{"compound": "BaRh2GaAs", "space_group": "I4mm", "system": "+1% biaxial strain in the (100) plane", "method": "MS-PBEl", "density of states within about 0.2 eV of the Fermi level [states/eV per atom]": 0.258}
{"compound": "tetragonal Y₂IrCuC", "space_group": "P4/mmm", "method": "r2SCAN+SOC", "density of states within about 0.2 eV of the Fermi level [states/eV per atom]": 0.288}
{"compound": "tetragonal LaY₂Cd", "space_group": "P4/mmm", "method": "WC", "density of states within about 0.2 eV of the Fermi level [states/eV per atom]": 1.444, "mean Fermi velocity [10⁵ m/s]": 2.404}
{"compound": "tetragonal RuRh₂Pt", "space_group": "I4/mmm", "method": "r2SCAN+SOC", "density of states within about 0.2 eV of the Fermi level [states/eV per atom]": 1.070, "mean Fermi velocity [10⁵ m/s]": 4.505}
{"compound": "orthorhombic Ta₂V₃", "space_group": "Fmmm", "system": "at 4 GPa", "method": "DFT-HSE06", "density of states within about 0.2 eV of the Fermi level [states/eV per atom]": 0.949}
{"compound": "rock-salt ScSe", "space_group": "Fm-3m", "system": "+1.5% biaxial strain in the (110) plane, other dimensions held", "method": "WC+SOC", "density of states within about 0.2 eV of the Fermi level [states/eV per atom]": 0.663, "mean Fermi velocity [10⁵ m/s]": 6.115}
{"compound": "trigonal PdAuNiSn₂", "space_group": "P3m1", "system": "+1% biaxial strain in the (10-10) plane", "method": "MS-PBEl", "density of states within about 0.2 eV of the Fermi level [states/eV per atom]": 0.393}
{"compound": "CuAg4In3", "space_group": "P-6m2", "system": "on the lattice of AuAg4In3", "method": "r2SCAN+SOC", "remark": "doubtful", "density of states within about 0.2 eV of the Fermi level [states/eV per atom]": 0.370}